Formula, Symmetry, Case, Functional, Substitutional energy [eV]
cadmium diphosphide (CdP₂), "Pna2₁, orthorhombic", "Li_Cd, 1 in 8", PET-OMat-S+D3(BJ) (machine-learned potential), -0.71